First-principles data

HSE gives Na on the Al site in aluminum nitride (charge +1, spin 3/2, about C3v symmetry, nucleus: Al with 4 N at 1.87 to 1.88 Å, 1.88 Å from the atom with the most spin, mean of 6 alike) an aluminum-27 nuclear quadrupole coupling eQV_zz/h of 3.72 MHz, an EFG asymmetry (V$_{xx}$ − V$_{yy}$)/V$_{zz}$ of 0.81, a Voronoi atomic spin population ρ of -0.003 electrons, a s-orbital spin population in the atom's PAW sphere of -0.003 electrons, a site-projected net spin of p character (PAW sphere) of -0.005 electrons and an integrated d spin density inside the atomic PAW sphere of 0.004 electrons.
r²SCAN on HSE06 geometries predicts that Bi on the Al site in α-alumina (charge +1, spin 1/2, about C3 symmetry, nucleus: Al with 6 O at 1.80 to 1.98 Å, 2.96 Å from the atom with the most spin, mean of 3 alike) has an aluminum-27 nuclear quadrupole coupling eQV_zz/h of -3.52 MHz and a Voronoi atomic spin population ρ of -0.002 electrons.